Computed values

β-trisilicon tetranitride, phosphorus in an interstitial position, q = +2, 1 unpaired spin | DFT-HSE06 | shortest P–N interatomic distance: 1.89 angstrom | bond-stretching force constant k between P and its nearest N neighbor: 4.6 eV/Å² | interatomic distance r_P–N (2nd nearest N): 1.89 angstrom | P–N stretching force constant for the 2nd nearest N atom: 5.0 eV/Å² | shortest P–Si interatomic distance: 2.48 angstrom | bond-stretching force constant k between P and its nearest Si neighbor: 7.2 eV/Å²